| crystal | symmetry | system | method | average DOS within approximately ±0.2 eV of the Fermi level [states/eV per atom] |
|---|---|---|---|---|
| tetragonal Nb4GaSb2 | No. 140 | (101) surface plane, 11.2 Å thick layer | GAM | 0.750 |